Simulation summary

| Crystal | Symmetry | System | Functional | Remark | Result | experiment |
|---|---|---|---|---|---|---|
| Cs2CaClI3(010) surface | #71 | 15.1 Å thick | PBEsol | - | ionization potential 5.52 eV | - |
| V2Pd | #129 | N_i⁰, supercell size: 24 atoms | vdW-DF-cx | - | density of states within about 0.4 eV of the Fermi level 0.855 states/eV per atom | - |
| ordered In0.75Ga0.25N | #115 | v_In⁰ (site 1 of 2), 32-site supercell, all Δμ = 0 relative to the elemental phases | r2SCAN | - | formation energy 6.11 eV | - |
| Sr2CaO3(10-10) surface | #164 | 9.2 Å thick | SevenNet-l3i5+D3(BJ) (machine-learned potential) | - | surface energy 1.78 J/m² | - |
| SrCo2GeP | #107 | Zn_Ge, 1/5 substitution | PBEsol | - | substitution energy 0.82 eV | - |
| Li4MoO5 | P-1 | H substituting for O (site 2 of 5), 1 in 20 | r2SCAN | - | substitution energy 4.00 eV | - |
| Rb2HOBr(010) surface | #11 | 8.8 Å thick | PBEsol | - | electron affinity 1.53 eV | - |
| HfZr3N4 | P4/mmm | (110) surface, 4.5 Å film | HSE06 | - | computed band gap 0.00 eV | - |
| LaSnSe(100) surface | #139 | 6.3 Å thick | HSE06 | doubtful: it includes the strain energy of another functional's geometry | surface energy 0.84 J/m² | - |
| Ni2Si | #189 | - | PBEsol | - | formation energy -0.62 eV per atom | Ni2Si (anti-PbCl2 type, low-temperature form, Pnma): formation enthalpy -132 kJ/mol (298 K) |
| MoRuAl(110) surface | #107 | 4.2 Å thick | r²SCAN+SOC | - | density of states within about 0.2 eV of the Fermi level 0.805 states/eV per atom | - |
| HfTiVSe6 | #8 | nanosheet, 1L | HISS | - | net magnetic moment 0.17 μB per atom | - |
| D03 Fe3Al | - | Cd_Fe (next to 8 Fe), 1/24 substitution | PBEsol | doubtful | net spin moment of the cell 43.9 μB | - |
| PtPd3Se8 | C2/m | - | rVV10 | - | computed band gap 0.00 eV | - |
| PdNb2S6 | #12 | Mo_Nb, 1/6 substitution | LDA | doubtful: it includes the strain energy of another functional's geometry | substitution energy 1.37 eV | - |
| RuPt2Al4 | #12 | - | OFR2 | - | volume 15.0 Å³ per atom | - |